First-principles data

compound & space group & case & method & remark & result \\
\hline
blue gold (In₂Au) & - & point defect Mo_Au, sublattice concentration 1/8 & DFT (r2SCAN) & - & electronic DOS in a window of about ±0.4 eV centered on the Fermi energy 0.381 states/eV per atom \\
Sc2TiZnN & P4/mmm & neutral H interstitial, 30-atom cell & DFT (r2SCAN) & - & electronic DOS in a window of about ±0.4 eV centered on the Fermi energy 0.490 states/eV per atom \\
IrMo & P4/mmm, #123 & (110) slab, 7.7 Å thick film & DFT (r2SCAN) & - & electronic DOS in a window of about ±0.2 eV centered on the Fermi energy 0.961 states/eV per atom \\
Ba2SrB2O6 & C2/m & (100) surface, 8.5 Å film & WC & - & conduction band minimum below the vacuum level 1.0 eV \\
Al₃Co & P6₃/mmc, #194 & - & hybrid DFT (HSE06) & - & electronic DOS in a window of about ±0.4 eV centered on the Fermi energy 0.159 states/eV per atom \\
SnGaPt₂Ca & P4/nmm, #129 & - & DFT-PBEsol & - & electronic DOS in a window of about ±0.2 eV centered on the Fermi energy 0.534 states/eV per atom \\
SnNiNb & P6₃/mmc, #194 & point defect Sn_Nb⁰, calculated in a cell of 36 atoms & DFT-PBEsol & - & electronic DOS in a window of about ±0.4 eV centered on the Fermi energy 0.755 states/eV per atom \\
CsRbOsO4 & I-4 & Ca substituting for Rb, 1 in 4 & DFT (r2SCAN) & - & length of lattice vector a 6.502 Å; unit-cell parameter c 8.456 Å; mean distance between the dopant and its 4 nearest neighbours 2.268 Å; relative change in volume per atom -5.007 % \\
ReNaKRbO₄ & I4̄, #82 & - & MACE-MPA-0 (machine-learned potential) & doubtful: the cell and its end members may not have kept one structure & formation energy referenced to the I4̄ phases of RbK₂ReO₄ and RbNa₂ReO₄ -20.66 meV per atom \\
PtTeSe4 & P-1 & sheet, 3 layers & TM & - & E_vac − E_VBM 5.1 eV \\
pyrite-type magnesium ditelluride & - & (110) slab, 7.4 Å thick film & DFT-PBEsol & - & E_vac − E_VBM 4.8 eV \\
In₂Cu₂Pd₂TiZr & P4̄m2, #115 & point defect Pb_In (14-fold site), sublattice concentration 1/8 & r2SCAN+rVV10 & - & electronic DOS in a window of about ±0.4 eV centered on the Fermi energy 0.389 states/eV per atom \\